First-principles data

Task: estimate the r2SCAN+rVV10 result for Mn2NiO6V (P1).
Answer: magnetization M 0.5 μ_B/atom

Q: What does r2SCAN+U give for CsHMnO10P3 (C2)?
A: The magnetization M is 0.0 μ_B/atom.

Task: estimate the r²SCAN result for BaPtS (P213).
Answer: magnetization M 0.0 μ_B/atom

Q: What does r²SCAN give for B2GdMg2Rh5 (Cmmm)?
A: The magnetization M is 0.7 μ_B/atom.

Task: estimate the r²SCAN result for TlCuW2O8 (P2).
Answer: magnetization M 0.0 μ_B/atom

Task: estimate the GGA-PBE result for Rh2Si3Ta3 (Cmcm).
Answer: magnetization M 0.0 μ_B/atom

Q: What does r2SCAN+rVV10 give for NO3RbTi2 (P-1)?
A: The magnetization M is 0.0 μ_B/atom.

Q: What does r2SCAN+U give for Cr3F7 (C2/m)?
A: The magnetization M is 0.0 μ_B/atom.

Q: What does r²SCAN give for cesium monoxide (Pnnm)?
A: The magnetization M is 0.0 μ_B/atom.

Task: estimate the r2SCAN+rVV10 result for C8K6Mg5O24 (R-3m).
Answer: magnetization M 0.0 μ_B/atom

Task: estimate the r²SCAN result for LaAuAl (P63/mmc).
Answer: magnetization M 0.0 μ_B/atom

Q: What does GGA-PBE give for strontium metatantalate (C2/m)?
A: The magnetization M is 0.0 μ_B/atom.

Task: estimate the r2SCAN+U result for MgO5V4 (P3m1).
Answer: magnetization M 0.0 μ_B/atom

Q: What does HSE give for AcBa2BiO6 (Fm-3m)?
A: The magnetization M is 0.0 μ_B/atom.

Task: estimate the r²SCAN result for H6Li2MgRu (P-31m).
Answer: magnetization M 0.0 μ_B/atom

Task: estimate the r²SCAN result for B2Fe2V (Pmma) (remark: the magnetic order is undecided).
Answer: magnetization M 1.0 μ_B/atom